orthorhombic Pt4Ba3Sb4 (space group Immm)
functional: r2SCAN+rVV10
density: 10.01 g cm⁻³
formation energy ΔE_cp relative to the most competing phases: 190 meV/atom
atomisation energy per atom: 4.65 eV atom⁻¹
density of states at the Fermi energy: 0.39 per eV per atom

triclinic TaSc4Cs4P7S28 (space group P1)
functional: HSEsol
average volume per atom: 26 A^3/atom